Simulation summary

Within CCSD(T)//ωB97X-D3(BJ), electron-impact ion-pair dissociation of gas-phase [CuBr]2 into CuBr⁺ and CuBr⁻ (remark: not checked against measurements) is found to have a thermochemical threshold energy at 0 K of 10.63 eV.
the gas-phase dissociative electron attachment e⁻ + Al(NMe3) → Al⁻ + NMe3 was studied in B2GP-PLYP-D3(BJ)//ωB97X-D3(BJ) (remark: not checked against measurements), where its thermochemical threshold energy at 0 K equals 0.34 eV.